First-principles data

Compound & Space group & Theory & Density of states N(E) averaged over approximately E$_F$ ± 0.2 eV [states/eV per atom] & Spin polarization near the Fermi level [%] & Largest atomic spin magnetic moment [Bohr magnetons] \\
\hline
Mn2Hg3Se2Te3 & C2/m & PBEsol & 0.443 & -11.54 & 2.862 \\